DFT results

With LDA, we obtain for SrAuH3 (R3m, rhombohedral) (remark: doubtful: it relaxed to a cell whose proportions differ from the given one's by over 8%) an elastic stiffness coefficient c33 of 53.82 GPa, an elastic stiffness coefficient c44 of 10.71 GPa, a Poisson's ratio (Voigt–Reuss–Hill average) of 0.305, a polycrystalline longitudinal sound velocity of 2.994 km s⁻¹, a v_t (polycrystal) of 1.584 km s⁻¹ and a Debye temperature derived from elastic moduli of 225.0 K.